Calculated properties

diamond cubic silicon (space group Fd-3m), Au–F complex (Au(Si)–F(i)), charge -1, spin 1/2, about Cs symmetry, nucleus: Si with 4 Si at 2.34 to 2.37 Å, 5.93 Å from the atom with the most spin, mean of 2 alike by HSE (remark: sensitive to the k-mesh; the isotropic part lacks core polarization) -> principal ²⁹Si hyperfine value (smallest in size) -23.8 MHz, principal ²⁹Si hyperfine value (middle in size) -24.6 MHz, principal ²⁹Si hyperfine value (largest in size) -33.7 MHz